Calculated properties

Compound, Space group, Functional, Result
BaYF5, P21/m, r2SCAN, hole effective mass along the b axis 1.6 m_e; effective hole mass m_h parallel to [10−1] 5.8 m_e
Ba2InTiS5, Cmc21, r2SCAN+rVV10, hole mass along the a-axis 2.3 m_e
K2LaSbTe4, P2/m, r2SCAN+rVV10, m_h* (3° from a) 0.40 m_e; hole effective mass along the b axis 1.4 m_e; hole effective mass at 3° from the normal to the ab plane 4.3 m_e
KNa2AlP2, Ibam, r2SCAN+rVV10, hole effective mass along c 0.67 m_e; hole mass along the a-axis 1.3 m_e; hole effective mass along the b axis 3.8 m_e
Rb2Sc4O7, P-31m, r2SCAN, valence-band hole effective mass within the ab plane 2.8 m_e; hole effective mass along c 4.6 m_e
KInO, C2/m, r2SCAN+rVV10, hole effective mass along the b axis 0.53 m_e; hole effective mass at 4° from the normal to the ab plane 0.71 m_e; m_h* (4° from a) 3.7 m_e
LiZnH3, P21/m, r2SCAN+rVV10, m_h* (2° from a) 0.42 m_e; hole effective mass along the b axis 0.68 m_e; hole effective mass at 2° from the normal to the ab plane 9.9 m_e
Co2P5O16, P2/c, r2SCAN+U, hole mass along the a-axis 2.8 m_e; hole effective mass along the b axis 2.8 m_e
CeS3, P21/m, r2SCAN+rVV10, m_h* (2° from a) 1.2 m_e; hole effective mass along the b axis 2.6 m_e; hole effective mass at 2° from the normal to the ab plane 25 m_e
gamma-potassium nitrate, -, r2SCAN, valence-band hole effective mass within the ab plane 3.0 m_e; hole effective mass along c 14 m_e
K2C3O3N3H, Cmcm, r2SCAN, hole effective mass along c 5.0 m_e; hole mass along the a-axis 15 m_e; hole effective mass along the b axis 20 m_e
C9H16N2O4S, P21, r2SCAN+rVV10, hole mass along the a-axis 4.1 m_e; hole effective mass along the b axis 11 m_e
C14H10CdN12S2, P21/c, r2SCAN+rVV10, hole effective mass along c 2.1 m_e; hole effective mass along the b axis 4.2 m_e
C8H13NO2, P21, r2SCAN+rVV10, hole effective mass along the b axis 6.1 m_e; m_h* (5° from a) 10 m_e
CdV2(P2O7)2, P-1, r2SCAN+U, hole mass m_h at 17 degrees from [1−1−1] 3.9 m_e; m_h* (24° from b*) 5.9 m_e; m_h* (25° from a) 8.7 m_e
SrPd2S3, P41212, r2SCAN, valence-band hole effective mass within the ab plane 1.6 m_e; hole effective mass along c 1.2 m_e
CsMoO2F3, Imma, r2SCAN, hole mass along the a-axis 1.9 m_e; hole effective mass along c 28 m_e
Cs2USeBr5, I4mm, r2SCAN+U, valence-band hole effective mass within the ab plane 3.9 m_e; hole effective mass along c 2.0 m_e
Tl2CdSnTe4, I-42m, r2SCAN+rVV10, valence-band hole effective mass within the ab plane 0.31 m_e; hole effective mass along c 1.4 m_e
Tl2WBr4Cl2, C2/m, r2SCAN+U+rVV10, hole effective mass m_h* at 5° from the (100) normal 0.84 m_e; hole effective mass at 5° from the c axis 2.3 m_e; hole effective mass along the b axis 9.8 m_e
LiGaUBr6, P-31c, r2SCAN+U, valence-band hole effective mass within the ab plane 1.1 m_e; hole effective mass along c 0.86 m_e
KCO2N3, P21/c, r2SCAN, hole effective mass at 5° from the c axis 5.8 m_e; hole effective mass along the b axis 6.1 m_e
NH4MnAs3S6, R3, r2SCAN, valence-band hole effective mass within the ab plane 5.8 m_e; hole effective mass along c 5.2 m_e
C18H14Cl2N2O2, P-1, r2SCAN+rVV10, hole mass m_h at 32 degrees from [1−11] 7.2 m_e; hole mass m_h at 13 degrees from [10−1] 13 m_e; m_h* (21° from b*) 23 m_e